Simulation summary

We ran r2SCAN on B20 RuGe (space group P213) and found that its unit-cell edge length a is 4.854 Å. In the lab, RuGe (P213) shows a = 4.846 Å (FeSi type, x-ray diffraction).
We ran PBEsol on a substitutional Te impurity at the Ni site (site 1 of 2) in Ca1 Ni4 O8 (space group R3̄m, no. 166) (1 of 8 replaced) and found that its unit-cell edge length a is 5.776 Å, its c-axis lattice parameter is 16.31 Å, its average bond length at the dopant site (6 nearest neighbors) is 1.947 Å and its change in average atomic volume is 3.270 %.
We ran r2SCAN on C substituting for N (site 2 of 4) in YScN2 (space group P2/m) (1 in 12) and found that its unit-cell edge length a is 5.787 Å, its lattice parameter b is 3.336 Å, its c-axis lattice parameter is 8.188 Å, its average bond length at the dopant site (6 nearest neighbors) is 2.377 Å and its change in average atomic volume is 0.938 %.
When a substitutional P impurity at the Sn site in Ca2 O4 Sn1 (space group Pbam, no. 55) (1 of 4 replaced) is calculated with r2SCAN, the unit-cell edge length a is 5.685 Å, the lattice parameter b is 9.563 Å, the c-axis lattice parameter is 3.254 Å, the average bond length at the dopant site (6 nearest neighbors) is 1.774 Å and the change in average atomic volume is -2.933 %.
When LaRhZn11 (space group P-1) is calculated with r2SCAN, the unit-cell edge length a is 5.075 Å, the lattice parameter b is 6.826 Å and the c-axis lattice parameter is 6.840 Å.
When Ba2 Ge3 Mg6 (space group P31m, no. 157) is calculated with r2SCAN, the unit-cell edge length a is 8.501 Å and the c-axis lattice parameter is 4.627 Å.
When a substitutional Ta impurity at the Ga site in GaSb-I (12.5% Ta substitution) is calculated with r2SCAN, the unit-cell edge length a is 6.178 Å, the average bond length at the dopant site (4 nearest neighbors) is 2.722 Å and the change in average atomic volume is 2.274 %.
We ran PBEsol on Fe6 Ga1 Ge1 (space group P6̄m2, no. 187) and found that its unit-cell edge length a is 5.076 Å and its c-axis lattice parameter is 4.125 Å.